[r2SCAN+rVV10] LaTe [P63/mmc]: ρλ product along the least favorable axis = 104 ×10⁻¹⁶ Ω m²